First-principles data

| Crystal | Space group | Case | Functional | Remark | Result |
|---|---|---|---|---|---|
| Li at the coincidence boundary between Cu (111) and Ru (0001) | - | 1 solute per 0.72 nm², 13:12 surface unit cell match, twist angle 16.1°, Ru strain -2.7% and -2.7% | r2SCAN meta-GGA | this method missed its lab check; an idealized interface, with no sites tried inside the Ru; the conductor would break within itself first | change in Griffith work of interfacial separation per solute atom (Rice-Wang, negative if embrittling), solute on the copper fracture surface -0.65 eV; change in work of separation per unit area (solute on the Cu fracture surface) -0.14 J m⁻² |
| CuAu-I ordered InGaAs2 | P-4m2 | Ag on Ga's site, net spin 1 μB at charge -1 and 0 μB at charge -2 | HSE06 hybrid DFT | such values missed their lab check | 0 K emission peak width (FWHM) for capture of a VBM hole by the -2 charge state 0.08 eV |
| monoclinic gallia | - | Ga-site Mo, Ga site with 6 O ligands, mean bond length 2.00 Å, net spin moment 1 μB when the charge is +2 and 2 μB when it is +1 | r2SCAN + one-dimensional multiphonon theory with HSE06 coupling | from an extrapolated curve; other routes probably dominate; depends on where the coupling is taken; such values missed their lab check badly, and real capture can be far faster | electron capture cross-section σ_n at 300 K via direct multiphonon emission, defect charge q = +2 before capture 1.1e-15 cm² |
| 2D heterojunction of monolayer ZrS₂ and polar α-In₂Se₃-structured monolayer Al₂Se₃ | - | 1×1/1×1 interface, polar sheet strained to commensurability, its P toward ZrS₂, contact on its CN = 4 side | rev-vdW-DF2 | not checked against measurements; rough, as the gap is nearly or fully closed | valence band maximum with respect to the top-surface vacuum level -5.483 eV; conduction band edge E_c relative to the vacuum level on the upper side -5.523 eV |
| hydroxylated ZnO(101̄0) (wurtzite) with 3.0 terminal OH, 3.0 bridging OH and 3.0 H₂O per square nanometre | - | reaction O-H* + Zr(NMe2)4 → O-Zr(NMe2)3* + HNMe2 (first ligand exchange), surface supercell of 1.34 nm² | RPBE//r2SCAN+rVV10 | r2SCAN+rVV10 missed its lab check on barriers; a barrierless path may exist; a higher saddle may lie on the way; a lower path may exist; the saddle covers only a later part of the step; the saddle covers only part of the step | activation energy of the reverse reaction starting from the adsorbed products 0.00 eV |
| CoCp(CO)2 adsorbed on Co/Si-terminated CoSi(100) precovered with 1.9 (Cp) per nm² | - | A = 1.56 nm² | RPBE//rev-vdW-DF2 | the same calculation in rev-vdW-DF2 missed its lab check on clean surfaces; an adsorbed state may be short-lived | chemisorption or physisorption energy (negative if bound) -0.07 eV; ΔE_ads relative to the clean surface (positive = weaker adsorption) 0.72 eV |
| zinc-blende GaAs | F-43m | Se on As's site next to a vacancy of Ga, charge -1, spin 1/2, about Cs symmetry, nucleus: As with 4 Ga at 2.45 to 2.47 Å, 4.15 Å from the atom with the most spin, mean of 2 alike | HSE06 hybrid DFT | probably depends on the cell's size; the isotropic part lacks core polarization; in a test radical the isotropic part was over 25% off the all-electron value | ⁷⁵As principal hyperfine coupling constant of smallest magnitude -1.20 MHz; arsenic-75 hyperfine tensor eigenvalue with the middle absolute value -1.51 MHz; ⁷⁵As principal hyperfine coupling constant of largest magnitude 28.4 MHz |
| amorphous HfF₄ model | - | ligand transfer F* + SiHCl(CH3)2 → H* + SiFCl(CH3)2, which hands H to a top Hf atom (originally bonded to 6 F), cell area 1.39 nm² | transition-state theory on r2SCAN+rVV10 | this method missed its lab check on barriers; one site of one small amorphous model; the products lie above the transition state | log10 of the gas-surface reaction rate per open site in s⁻¹ at 1 Torr and 150 °C, gas phase as the initial state -5.7; log10 of the gas-surface reaction rate per open site in s⁻¹ at 1 Torr and 250 °C, gas phase as the initial state -4.7; log10 of the gas-surface reaction rate per open site in s⁻¹ at 1 Torr and 350 °C, gas phase as the initial state -4.0; log10 of the surface reaction rate constant in s⁻¹ at 150 °C, from the adsorbed state -2.8; log10 of the surface reaction rate constant in s⁻¹ at 250 °C, from the adsorbed state 0.0; log10 of the surface reaction rate constant in s⁻¹ at 350 °C, from the adsorbed state 1.9 |
| adsorbate-free Ti(0001) surface | - | ordered monolayer of the amine C18H39N (R-NH2 → RNH2*, R = octadecyl) | rev-vdW-DF2 | this kind of calculation missed its lab check; r2SCAN+rVV10's magnetism here may be an artefact; at one density or more, without spin, though the layer may be magnetic | packing density with the lowest energy per molecule among 3.85, 4.49 and 5.39 3.85 molecules/nm² |
| hexagonal tantalum mononitride (TaN) | P6̄2m, hexagonal | interstitial P diffusion, in its stable configuration P displaces N and occupies its site, along [001], where diffusion is fastest | r2SCAN + harmonic transition-state theory | not checked against measurements; the small cell strains the interstitial, raising its energy; the small cell strains the saddle, raising its energy; one saddle of the network is mostly a move of host atoms, with an assumed prefactor; a lower path may have been missed; most of the impurity would be trapped at vacancies, so a measured diffusivity would be lower | log10 diffusivity (m²/s, T = 100 °C) -71.5; log10 diffusivity (m²/s, T = 400 °C) -42.9; log10 diffusivity (m²/s, T = 800 °C) -29.7; apparent activation energy of the diffusion coefficient at 400 °C 4.74 eV; log10 of the diffusion pre-exponential factor D_0 (m²/s) at 400 °C -7.4 |
| gas-phase dissociative electron attachment e⁻ + MnCp(C2H4)(CO)2 → Mn(C2H4)(CO)2⁻ + Cp | - | - | B2GP-PLYP-D3(BJ)//ωB97X-D3(BJ) | not checked against measurements; the double hybrid and the other functionals disagree | thermodynamic energy threshold E_thr at 0 K 4.45 eV |
| the reactant complex of the gas-phase ligand exchange RuH2Cl2 + SiH4 → RuH3Cl + SiH3Cl | - | triplet | PBE0-D3(BJ)//ωB97X-D3(BJ) | not checked against measurements | H_rel (298 K, separated reactants as zero) -28.7 kJ/mol |